PBE+D3(BJ) run on Mo2S3Se (P3m1), -1.5% biaxial strain in the (0001) plane finished: CBM effective mass = 0.51 m_0
PBE run on PbGe3 (R3m, #160) finished: volume = 28 Å3/atom
PBE+D3(BJ) run on ReSSe (P63mc), at 2 GPa finished: a-axis length = 3.102 Å, lattice constant c = 12.37 Å, ρ = 9.577 g/cm3, average distance from each atom to its closest neighbor = 2.431 Å, shortest Se–neighbor distance in the first coordination shell = 2.570 Å, distance from Se to its farthest first-shell neighbor = 2.570 Å
PBEsol run on GeSi2O6 (C222, #21) finished: ρ = 2.836 g/cm3, average distance from each atom to its closest neighbor = 1.629 Å, a-axis length = 5.140 Å, unit-cell edge length b = 9.043 Å, lattice constant c = 5.664 Å, mean bond length between the Ge site and its 4 nearest neighbours = 1.733 Å
PBEsol run on Fe2PdMn (P3m1, #156) (remark: not the ground state; doubtful) finished: a-axis length = 2.561 Å, lattice constant c = 8.134 Å, ρ = 9.812 g/cm3, average distance from each atom to its closest neighbor = 2.424 Å, shortest Mn–neighbor distance in the first coordination shell = 2.341 Å, distance from Mn to its farthest first-shell neighbor = 2.625 Å
PBE run on Y3TaO7 (C2221, #20) finished: calculated band-gap energy = 3.6 eV
PBEsol run on Ru3Cu4Al3 (Pm) finished: density of electronic states g(E) within roughly 0.2 eV on either side of the Fermi level = 0.495 states/eV per atom
LDA run on Mo4S3Se3Te2 (P3m1, #156) (remark: doubtful: it includes the strain energy of another functional's geometry) finished: ΔHf = -0.7 eV/atom
PBE run on ZrSn3S8 (R-3m, #166), +1.6% uniaxial strain along [0001] finished: frequency of the lowest Γ-point optical mode (negative values denote imaginary frequencies) = -31.75 cm^-1
PBE run on Rb2PtC2 (P-3m1, #164) finished: frequency of the lowest Γ-point optical mode (negative values denote imaginary frequencies) = 35.18 cm^-1
PBEsol run on Cs2Pb2Cl5Br (Cmmm, #65) finished: volume = 36 Å3/atom
LDA run on CdAg (P-6m2, #187) finished: density of electronic states g(E) within roughly 0.2 eV on either side of the Fermi level = 0.295 states/eV per atom, mean Fermi velocity ⟨vF⟩ = 12.60 10⁵ m/s
PBEsol run on Ge7C (Amm2) finished: volume = 20 Å3/atom
PBEsol run on Fe5CoPtCu (P4/mmm, #123) finished: ΔHf = 0.0 eV/atom
PBE+D3(BJ) run on Al4TeSe2S (P3m1), on the lattice of Ga4TeSe2S finished: calculated band-gap energy = 0.9 eV
SevenNet-l3i5 (machine-learned potential) run on Pb3HfTi2O9 (Pmm2, #25) finished: isotropic shear modulus μ (Hill approximation) = 28.67 GPa, Hill-averaged Young's modulus = 75.05 GPa, isotropic Poisson ratio (VRH) = 0.309, polycrystalline longitudinal sound velocity = 3.540 km/s, shear sound speed (polycrystalline) = 1.863 km/s, Debye temperature ΘD from the average sound velocity = 257.7 K
PBEsol run on RuCr2MoN4 (Pmm2, #25), on the lattice of NbCr2MoN4 finished: average distance from each atom to its closest neighbor = 2.013 Å, mean bond length between the Ru site and its 6 nearest neighbours = 2.220 Å
LDA run on CdMgSSe (P3m1, #156), +1.5% biaxial strain in the (11-20) plane finished: calculated band-gap energy = 1.0 eV
SevenNet-l3i5 (machine-learned potential) run on HfZr (P-6m2) finished: Debye temperature ΘD from the average sound velocity = 183.3 K
PBEsol run on InGa4AlAs6 (R3, #146) finished: ρ = 5.119 g/cm3, average distance from each atom to its closest neighbor = 2.463 Å, a-axis length = 6.997 Å, lattice constant c = 19.97 Å, mean bond length between the As site and its 4 nearest neighbours = 2.483 Å
PET-OMat-S (machine-learned potential) run on Sc7AlN8 (C2/m, #12) finished: isotropic shear modulus μ (Hill approximation) = 146.2 GPa, Hill-averaged Young's modulus = 351.3 GPa
PET-MAD-S 1.6 (machine-learned potential) run on YScIn2N4 (Pmmm, #47), +3% uniaxial strain along [001] finished: E(ε) − E(0) = 10.80 meV atom⁻¹, σ (uniaxial, tension positive) = 8.812 GPa
PBE run on Mn4Se3Te (Pmm2, #25), -1.2% uniaxial strain along [100] finished: volume = 20 Å3/atom
PBE run on Ni2H (R-3m, #166), spins alternating (11-20) planes finished: volume = 8 Å3/atom